First-principles data

formula & space group & system & theory & substitution energy E_sub [eV] \\
\hline
zinc-blende CdSe & F-43m & Pb substituting for Cd, 1 in 16 & HSE06 & 1.02 \\
famatinite-type Cu3SbSe4 & - & substitutional Si impurity at the Cu site (Si_Cu) (site 2 of 2), 1 in 24 & SevenNet-0 (machine-learned potential) & -0.25 \\